Computed values

Mg-doped wurtzite ZnO with Mg on 25% of cation sites (stress-free, one quasi-random Zn36Mg12O48 cell) was studied in DFT (PBEsol) (remark: not checked against measurements), where its c-axis longitudinal speed of sound under open-circuit conditions equals 6.61 km/s.

Al(C2H5)F2 adsorbed on the (100) facet of RuAl with Al as the terminating layer was studied in optB88-vdW//rev-vdW-DF2 (remark: the same calculation in rev-vdW-DF2 missed its lab check), where its ΔE_ads (negative for stable adsorption) equals -2.58 eV and its formation energy relative to Al(s), CH4(g), HF(g) and H2(g) equals -4.13 eV.

Within r2SCAN+rVV10, the band of the antisymmetric C-H stretch of CH3 bonded to N (the higher in wavenumber of 2 such; 3 modes per cell) at the reacting site before the step O-Hf(C5H5)(NMe2)2* → O-HfH(C5H5)(NMe2)* + MeN=CH2 (earlier: HfCp(NMe2)3 binds at O-H and loses NMe2 as HNMe2) on (101) surface of α-cristobalite SiO2 with 4.9 Q³ silanols/nm² (1.6 nm² cell) (remark: such values missed their lab check in r2SCAN+rVV10) is found to have a min. harmonic freq. in the band of 3086 cm^-1, a max. harmonic freq. in the band of 3109 cm^-1, a harmonic vibrational frequency for an electric field normal to the surface of 3108 cm^-1 and a harmonic vibrational frequency (E ∥ surface) of 3097 cm^-1.

The reaction CoCp(CO)2 → Co(C5H5)(CO)* + CO* (CoCp(CO)2 = dicarbonyl(cyclopentadienyl)cobalt) at a full inhibitor layer of bis(dimethylamino)dimethylsilane (bound by SiMe2(NMe2)2 → SiC6H17N2* + ½ H2; 1.9 per nm²) on clean Ru(0001) surface (1.57 nm² cell, gas at 10 Pa) was studied in transition-state theory on rev-vdW-DF2//r2SCAN+rVV10 (remark: not checked against measurements; from a constrained structure, not a true saddle; the inhibitors move aside, over an unknown barrier; the rate leaves out the wait in a deeper state, so may be far too fast; the top may be a constrained point on the way into the layer; with estimated vibrations), where its lg(r_net / s⁻¹) per site, competing pathways excluded, T = 150 °C equals -1.6, its lg(r_net / s⁻¹) per site, competing pathways excluded, T = 250 °C equals -1.5 and its lg(r_net / s⁻¹) per site, competing pathways excluded, T = 350 °C equals -1.4.

Ir on Ti's site in alpha-Ti [P63/mmc] was studied in RPBE (remark: the same calculation in PBEsol missed its lab check), where its lowest principal elastic dipole moment (positive sign: defect expands the lattice) equals -6.4 eV, its intermediate principal elastic dipole component (sign convention: positive = expansive) equals -4.0 eV and its largest principal value of the elastic dipole tensor (positive for lattice expansion) equals 1.0 eV.

Within TASK on r2SCAN geometries, cubic SiC (3C, F-43m) doped with 4.5×10²⁰ cm⁻³ In (0.926% of the C sites) (periodic array of neutral dopants, at the undoped r2SCAN lattice, no spin-orbit coupling) (remark: not checked against measurements; one dopant per cell can't show mixed charge states) is found to have a no. of free carriers per dopant (host conduction or valence band) of 0.00.

Within ωB97M-V//PBE0-D3(BJ), the gas-phase reaction MoCl5 + HF → MoFCl4 + HCl (remark: not checked against measurements; the barrier from the reactants' complex may be much higher) is found to have an enthalpy of activation at 298 K (one step, relative to separated reactants) of 18.3 kJ mol⁻¹, a one-step Gibbs activation energy at 298 K and 1 bar with respect to the free reactants of 60 kJ mol⁻¹, a one-step Gibbs activation energy at 500 K and 1 bar with respect to the free reactants of 89 kJ mol⁻¹ and a one-step Gibbs activation energy at 700 K and 1 bar with respect to the free reactants of 117 kJ mol⁻¹.

Within r2SCAN+rVV10, Zr adatom on a free-standing h-BN monolayer with a 21.8° 5-7 grain boundary with B-B bonds (at the transition state for passing through) is found to have an energy required to deform the sheet of 8.84 eV.

gaseous Al(NMe2) (name: (dimethylamido)aluminium) was studied in ωB97X-D3(BJ), where its ZPE correction equals 2.231 eV.

the gas-phase protolysis MoO2Br2 + CH3CH(CH3)OH → MoO2(CH3CH(CH3)O)Br + HBr was studied in ωB97X-D3(BJ), where its Mo–Br bond distance (reacting bond, first reactant) equals 2.38 angstrom, its Mo–Br Mayer bond order in the first reactant (reacting bond) equals 1.03, its Mo partial charge in the first reactant (Hirshfeld scheme) equals 0.83 e, its r(H-O) for the reacting bond of reactant 2 equals 0.96 angstrom and its MBO of the reacting H–O bond in reactant 2 equals 0.98.

Zn on Al's site in B2 NiAl [Pm-3m] was studied in DFT (PBEsol) (remark: not checked against measurements), where its diagonal component of the isotropic elastic dipole tensor, P_11 = P_22 = P_33 (positive for lattice expansion) equals -0.5 eV.

Within DFT (r2SCAN), an In atom (bonded to 5 O and 1 H; to 6 O without the defect; 2.07 Å from the defect) at an O vacancy holding one H (charge +1; as H on metal; the missing O was bonded to 1 In and 3 Zn; nearest metals Zn at 1.8 Å, Zn at 2.0 Å, In at 2.2 Å, Zn at 2.6 Å and Ga at 3.3 Å) in am-InGaZnO4 (remark: such values missed their lab check, which had only other elements; a learned potential made the glass) is found to have a ¹¹⁵In NQCC (C_Q) of 174 MHz and an EFG asymmetry parameter η of 0.44.

an isolated Ir adatom at an Bi-alloyed A-type step edge on Ir(111) (Bi in alternate edge sites) was studied in RPBE (remark: the same calculation in r2SCAN+rVV10 missed its lab check on barriers; the adatom is metastable, as it's lower once it enters or rearranges the surface; it may sink or react before it hops; the added element's arrangement is assumed), where its hopping activation energy on the upper side of the step, on the terrace equals 0.339 eV and its hop barrier for an adatom attached at the step's foot, moving along the step equals 0.800 eV.

Within r2SCAN on r2SCAN+rVV10 geometries, a Si atom (in H2ISi; bonded to 2 H and I, and to Cl of the surface) of reacted SiH2I2 (split into ClH2ISi (with Cl from the slab, with no bond to the surface) and I (on Si)) on dimerized Si(100) (2×1) with a monolayer of Cl, one on each dimer atom (coverage 0.85 per nm²) (remark: other products may be lower) is found to have an initial-state Bader charge of Si (no core hole) of 2.56 e, a Bader atomic charge q(Si) in the core-hole final state, hole charge counted of 1.52 e and a number of electrons gained by the adsorbate on core-hole formation from Bader analysis, which overestimates the charge transfer of 0.48.

GaN:B (8.33 cat%), layered hexagonal structure with the layers fixed flat (clamped to the wurtzite phase's (0001) plane at -1% biaxial strain, one quasi-random Ga44B4N48 cell) was studied in DFT-LDA (remark: the same calculation in HSE06 missed its lab check), where its calculated E_gap (counting any defect levels) equals 2.5 eV.

The reaction MoOF3* + H2 → MoHF3(OH)* on β-Si3N4(0001) with 6.0 OH and 6.0 NH per nm², carrying the product of O-H* + MoOF4 → O-MoOF3* + HF (1.50 nm² cell, gas at 10 Pa) was studied in transition-state theory on r2SCAN+rVV10 (remark: not checked against measurements; the precursor's own reaction is doubtful; the slab has a lower form; with estimated vibrations), where its base-10 logarithm of the Arrhenius A factor for reaction from the adsorbed precursor state in s⁻¹ at 250 °C equals 10.8 and its log10(k/s⁻¹) from the adsorbed state at 250 °C equals -10.5.

Within TASK on r2SCAN geometries, Sn-substituted SiGe (F-43m, 0.926% Sn occupancy on the Ge site, 2.2×10²⁰ cm⁻³) (ordered alloy, periodic array of neutral dopants, at the undoped r2SCAN lattice, no spin-orbit coupling) (remark: the same calculation in HSE06 missed its lab check) is found to have a calculated shift in bandgap energy from the undoped to the doped crystal (host-like band edges) of -0.007 eV.

Within r2SCAN+rVV10, a free-standing (111) film of 3 cation layers cut from cubic P-43m HfO2 (bare, held to its symmetry) (remark: this method missed its lab check; keeps its phase only while its symmetry is held) is found to have a percentage change from bulk in the separation of cation layers 1 and 2 (labelled from the surface whose vacuum level is higher) of -1.7 % and a percentage change from bulk in the separation of cation layers 2 and 3 (labelled from the surface whose vacuum level is higher) of -1.7 %.

Within LC-ωPBE-D3(BJ)/SMD//B3LYP-D4, the aqueous oxidation of the Si-H bond of Si(OSiH3)(SiH3)2-H (a cluster model of silicon's native oxide) by H2O2 (3 further explicit waters, etchant at 1 mol/L, multistep oxidation) (remark: this method missed its lab check; the change with temperature is unreliable) is found to have a log10 of the per-bond transition state theory rate in s⁻¹ at 80 °C in 1 M etchant of -10.2.

Ni on Zn's site in wurtzite ZnO [P63mc] (charge +1, 3 unpaired electrons, no free-carrier scattering, 1e20 defects/cm³) was studied in HSE06 (partly with r2SCAN force constants) + T-matrix and Boltzmann transport (remark: the same calculation in r2SCAN missed its lab check on dopants that give free carriers; the defect's scattering is probably a little low; leaves out scattering by the defect's spin or reorientation; the longest shear waves are probably too slow), where its avg. phonon-defect scattering rate (ΔIFC only, f = 0.5 THz) equals 0.0043 ns⁻¹ and its avg. phonon-defect scattering rate (ΔIFC only, f = 1 THz) equals 0.072 ns⁻¹.

L12 Ni3Ge [Pm-3m] (r2SCAN structure) was studied in r2SCAN + Boltzmann transport with a constant mean free path (remark: this method missed its lab check; the mean Hall coefficient's sign depends on the scattering that is assumed; the bands' parts of the mean Hall coefficient nearly cancel, so unequal scattering could change even its sign), where its weak-field ordinary Hall coefficient at 295 K equals 0.900 ×10⁻¹⁰ m³/C.

gaseous Ru(allyl)Cl(CO)2 (name: (allyl)dicarbonylchlororuthenium) was studied in ωB97M-V without VV10//ωB97X-D3(BJ), where its dipole moment μ equals 3.51 D.

the reaction WO2Cl2(g) + e⁻ → WOCl2⁺(g) + O(g) + 2e⁻ was studied in B2GP-PLYP-D3(BJ)//ωB97X-D3(BJ) (remark: not checked against measurements), where its 0 K thermochemical threshold energy equals 15.88 eV.

Interstitial chlorine (Cl_{i}) diffusion in TiAl3 [I4/mmm] (in the slowest direction, along [001]) was studied in RPBE + harmonic transition-state theory on rescaled r2SCAN geometries and vibrations (remark: not checked against measurements; most of the impurity would be trapped at vacancies, so a measured diffusivity would be lower), where its log₁₀[D(100 °C)/(m² s⁻¹)] equals -12.8, its log₁₀[D(400 °C)/(m² s⁻¹)] equals -9.7, its log₁₀[D(800 °C)/(m² s⁻¹)] equals -8.3, its activation energy for diffusion from the Arrhenius slope at 400 °C equals 0.50 eV and its base-10 logarithm of the Arrhenius prefactor for diffusion in m²/s at 400 °C equals -5.9.